Simulation summary

r²SCAN predicts that orthorhombic BaMgGa3 (Cmcm, no. 63) has a magnitude of CQ(Mg) of 7.81 MHz and a Mg NQR frequency ν_NQR (highest line) of 2.19 MHz. r²SCAN+rVV10 gives orthorhombic AlNbCl8 (Cmcm, no. 63) a magnitude of CQ(Nb) of 78.3 MHz and a Nb NQR frequency ν_NQR (highest line) of 12.8 MHz.